First-principles data

clean cubic TaN(100) in a distorted geometry, surface Ta atom (bonded to 5 N, and to O of the adsorbate; 0.3 Å below the adsorbate-free surface's top heavy atom) beside reacted MoOCl4 (split into Cl4Mo (on N and Ta) and O (on Ta)), areal coverage of 0.65 per square nanometer | r²SCAN ΔSCF on r²SCAN+rVV10 geometries (remark: its lab check passed, but had no case like this; the thin slab distorts; the surface is metastable, as it has a lower form; the slab is probably too thin, so it may be 0.4 eV off; other products may be lower) | Ta 4f7/2 BE shift from the substrate signal 0.85 eV | initial-state contribution to the substrate-referenced tantalum 4f7/2 binding-energy shift 0.52 eV | final-state (screening) contribution to the Ta 4f7/2 binding energy shift from the substrate line 0.33 eV